First-principles data

Compound & Symmetry & Theory & Remark & top zone-centre optical mode [cm-1] \\
\hline
ordered Ga0.75Al0.25As0.25P0.75 & Pmm2, no. 25 & GGA-PBEsol & without LO-TO splitting & 418 \\